DFT results

compound; space group; functional; result
NbI3Br; C2/m; HSE06; calculated bandgap 1.46 eV
TiVS2; P-3m1; PBE; E_form -1.16 eV per atom